## Lu4Pt7Ge6 [Im-3m]
r2SCAN results
total magnetic moment per atom: 0.0 μ_B/atom

## SnSO4 [C2]
PBE results
total magnetic moment per atom: 0.0 μ_B/atom